First-principles data

RhPtAl2 (P4/mmm) was studied in r²SCAN, where its volume equals 13.8 Å³ per atom.
Pb2Ba3O7 (I4/mmm) was studied in MACE-MPA-0+D3(BJ) (machine-learned potential), where its volume equals 17.2 Å³ per atom.